Simulation summary

Formula, Space group, Case, Functional, Remark, Result
"amorphous multicomponent oxide with In, Ga and Zn cations in a mole ratio of 1:3:6", -, "Ga atom (bonded to 4 O; 3.71 Å from the defect) at an O vacancy holding one H (charge +1; as H on metal; the missing O was bonded to 1 Ga and 3 Zn; nearest metals Ga at 1.7 Å, Zn at 2.1 Å, Zn at 2.4 Å, Zn at 2.8 Å and Zn at 3.3 Å)", r2SCAN meta-GGA, "not checked against measurements; a learned potential made the glass; without the cell's charged background, about 0.2 eV higher per unit of positive charge; with the core hole its sign may differ", initial-state ΔBE(Ga 1s) vs. the Ga mean in the defect-free film 0.58 eV; defect-induced initial-state shift in the Ga 1s binding energy of the same atom -0.01 eV
"atomic Cl adsorbed on θ-TaN(0001), with a full layer of NH in the places of the next N", -, coverage 1.12 per nm², r²SCAN+rVV10, not checked against measurements; an idealized termination, E_ads (negative for stable adsorption) -2.61 eV; binding energy relative to ½ Cl₂ (negative = more stable than ½ Cl₂) -1.30 eV
gaseous tBuNHNH2, -, name: tert-butylhydrazine, ωB97M-V//ωB97X-D3(BJ), -, VIE 8.93 eV; adiabatic ionization energy 7.20 eV
aqueous oxidation of the Si-H bond of Si(SiH3)3-H (a cluster model of silicon) by H2O2 with HCl, -, "3 more explicit waters, c(etchant) = 1 mol/L, etchant preassembled, oxidation in one step", ωB97M-V/SMD//B3LYP-D4, this method missed its lab check, Gibbs free energy of the reactant complex relative to the separated reactants at 25 °C 28.8 kJ/mol; ΔGPC relative to isolated reactants (T = 25 °C) -390.6 kJ/mol
Mg-doped polar orthorhombic Hf₀.₅Zr₀.₅O₂ (Pca2₁) with Mg on 6.25% of cation sites and charge-compensating vacancies on 3.12% of O sites, -, "(001) thin film under -2% epitaxial strain, equal biaxial, one Hf₁₅Zr₁₅Mg₂O₆₂ SQS supercell, single-domain, Cartesian 1 along the longest lattice vector of the polar cell, 3 along +P with fluorite as the zero of polarization", r2SCAN meta-GGA, not checked against measurements, elastic stiffness coefficient c44 (Voigt notation) 73 GPa; elastic stiffness coefficient c55 (Voigt notation) 81 GPa; elastic stiffness coefficient c66 (Voigt notation) 113 GPa
"B/P co-doped amorphous silica (3 B and 2 P per 14 Si, Si₂₈B₆P₄O₇₅ supercell)", -, "reaction P-O + HF → P-F + H-O of one molecule with one P-O bond, at one 1.57 Å bond picked for a low transition state and for a low product, with the attacked P bonded to 4 O, and the leaving O to 1 P and 1 Si at an angle of 151° to the bond", r²SCAN+rVV10, not checked against measurements; the glass is a bond-switching model, energy of the unreacted molecule adjacent to the bond vs. the isolated molecule and guest-free glass -0.70 eV
S-on-Ni substitutional defect at a CsCl-type NiAl Σ5 (210)[001] symmetric tilt CSL boundary, -, with 5.45 solute atoms per square nanometre, LAK + Landauer transport, the same calculation in r2SCAN missed its lab check on pure metals' clean boundaries; the solute changed the boundary's structure; may not be converged, RA_doped − RA_clean 1.13 fΩ m²; resistance–area product (RA) 1.98 fΩ m²; mean electron reflection probability 66.7 %; ballistic Landauer conductance per unit area 0.3369 ×10¹⁵ S/m²
zinc-blende BP, F-43m, "N on P's site, neutral, 1e20 defects/cm³", PBEsol (partly with r²SCAN force constants) + T-matrix and Boltzmann transport, the same calculation in r2SCAN missed its lab check, LTC at room temperature with a 20 nm boundary MFP 29.5 W m⁻¹ K⁻¹; LTC at room temperature with a 100 nm boundary MFP 80.7 W m⁻¹ K⁻¹; LTC at room temperature with a 1000 nm boundary MFP 200 W m⁻¹ K⁻¹
reaction Ti(cyclo[CCHCHCHCH])(CH3)2(Cp)* → Ti(CH3)2(Cp)* + cyclo[CCHCHCHCH]* on Si-terminated C54-TiSi2(111), -, -, rev-vdW-DF2, "this method missed its lab check; the path may rise further; only an estimate, as no saddle converged", barrier height from the adsorbed reactant to the transition state 0.90 eV
"SiMe3(NMe2) adsorbed on fluorinated monoclinic HfO2(001), with 7.6 bridging F per nm²", -, "non-dissociative adsorption, θ = 0.95 nm⁻²", RPBE-D3//r²SCAN+rVV10, "not checked against measurements; one of several forms of this termination; the surface is metastable, as it has a lower form", E_ads (negative for stable adsorption) -1.07 eV
the gas-phase dissociative electron attachment e⁻ + CBrI2 → CI2 + Br⁻, -, -, PBE0-D3(BJ)//ωB97X-D3(BJ), not checked against measurements, thermochemical reaction threshold ΔE(0 K) -0.61 eV
"amorphous multicomponent oxide with In, Ga and Zn cations in a mole ratio of 1:2:1", -, "O atom (neighbours Ga at 1.83 Å (which has 4 O), Zn at 1.89 Å (4 O), In at 2.05 Å (5 O)), quenched, defect-free, sample ID 2, 1 eV broadening applied, energy calibrant: measured ZnO peak", LAK with a full core hole on r²SCAN geometries, such values missed their lab check; a learned potential made the glass, "E_onset (O K-edge, σ = 0.25 Mb) 531.72 eV; spectral centroid Ec of the oxygen K-edge absorption in the range 528 to 548 eV 538.86 eV; location of the 1st of 4 maxima in the O K-edge absorption cross-section 532.4 eV; O K-edge absorption peak energy (2nd of 4 peaks) 535.4 eV; O K-edge absorption peak energy (3rd of 4 peaks) 537.6 eV; oxygen K-edge absorption peak energy (4th of 4 peaks) 547.4 eV"